DFT results

- Cd2AlCl5 [I222]: HSE06 hybrid DFT computed band gap 3.14 eV
- RbTaAs$_2$ [I$\bar{4}$2d]: r2SCAN meta-GGA computed band gap 0.57 eV
- K$_5$AuO$_2$I$_2$ [Pbam]: DD-r2SCANH with spin-orbit coupling computed band gap 4.87 eV
- Lu$_7$Pd$_2$Te$_2$ [Imm2]: r2SCAN meta-GGA computed band gap 0.00 eV
- Sr2(BH4)I3 [P3m1]: HSE06 hybrid DFT computed band gap 4.74 eV
- matteuccite (NaHSO$_4$·H$_2$O): HSE06 hybrid DFT computed band gap 7.46 eV
- La$_3$Cu$_3$P$_4$ [I$\bar{4}$3d]: an optimally tuned hybrid with spin-orbit coupling computed band gap 0.88 eV
- Ba4Sb2O [I4mm]: G0W0 with spin-orbit coupling computed band gap 1.38 eV
- Cs2SrCdBr6 [P21/c]: HSE06 hybrid DFT computed band gap 4.55 eV
- layered α-LiAlO$_2$: an optimally tuned hybrid computed band gap 10.26 eV
- Li$_2$Al$_2$Si [I4$_1$/amd]: r2SCAN meta-GGA computed band gap 0.00 eV
- Ba$_7$Ho$_2$Ti$_7$O$_{24}$ [R3]: r2SCAN meta-GGA (remark: 4f levels left out) computed band gap 3.06 eV
- BaPoO3 [R3c]: HSE06 hybrid DFT computed band gap 3.36 eV
- BaCdSbP [P4/nmm]: DFT (PBEsol) computed band gap 0.00 eV
- Rb$_3$TaSe$_4$ [Pnma]: HSE06 hybrid DFT computed band gap 3.17 eV
- CsNaAu₂Te₂ [Ibam]: vdW-DF3-opt2 computed band gap 1.62 eV
- hexagonal CsAlF$_4$ [P$\bar{6}$2m]: HSE06 hybrid DFT computed band gap 9.18 eV
- RbNbWO$_6$ [Imma]: HSE06 hybrid DFT computed band gap 4.09 eV
- Rb$_2$CaH$_4$ [I4/mmm]: DD-r2SCANH with spin-orbit coupling computed band gap 6.13 eV
- Lu$_2$O$_3$ [Pbcn]: r2SCAN meta-GGA computed band gap 4.69 eV [measured: Lu2O3 (cubic, Ia-3): band gap = 5.8 eV]
- In$_2$SiF$_6$ [Fm$\bar{3}$m]: HSE06 hybrid DFT computed band gap 4.89 eV
- Cs2PoS2 [Immm]: HSE06 hybrid DFT computed band gap 1.22 eV
- LuAlB$_2$O$_6$ [C2/c]: PBE0 computed band gap 8.81 eV
- Ac3ZrBi2Sb3 [P63/mcm]: r2SCAN+rVV10 computed band gap 0.00 eV